Simulation summary

According to PBEsol, a Va_{V}⁰ center in Hf2 N5 Ti2 V1 in R-3m (40-atom cell) has a density of electronic states g(E) within roughly 0.4 eV on either side of the Fermi level of 0.409 states/eV per atom.

At the WC level, Mg3V2O8 in Cmce shows a calculated widest band gap in the vicinity of the Fermi level of 3.362 eV and a calculated energy gap between occupied and unoccupied states of 3.362 eV. Experimentally, Mg3V2O8 (Cmce) has an optical gap of 3.85 eV (fundamental absorption boundary, optical absorption).

According to rev-vdW-DF2, Cu2 Mg3 Rh1 in P4/mmm has a calculated VBM–CBM gap of 0.0 eV.

According to PBEsol, the (1 0 0) face of B1 Co2 in I4/mcm (7.4 Å film) has a calculated VBM–CBM gap of 0.0 eV. In the lab, bulk B1 Co2 (I4/mcm) shows a band gap of 0 eV (a metal, no gap).